First-principles data

HSE06 predicts that a (11-20)-oriented CsMoTeO6 surface (space group P312) (8.0 Å thick film) has a work function of 6.0 eV.
r2SCAN predicts that a (010)-oriented Ti2Cu3Al surface (space group Cmmm) (12.7 Å thick film) has a work function of 3.9 eV.